SCAN predicts that K3B6O10Br [R3m] has an a-axis lattice constant of 10.086 Å and a unit-cell edge length c of 8.840 Å. As measured, it has a = 10.115, c = 8.859 Å (single crystal).

vdW-DF3-opt2 predicts that cubic calcium titanium trioxide has an a-axis lattice constant of 3.853 Å. As measured, it has a = 3.897 Å (cubic perovskite, high-temperature phase, above about 1400 C).